First-principles data

Crystal	Space group	System	Functional	Mean density of states in a window of roughly ±0.4 eV centred on E_F [states/eV per atom]
TiPt3Si4	Pm	neutral Si vacancy (site 3 of 4), 32-atom cell	GGA-PBEsol	0.538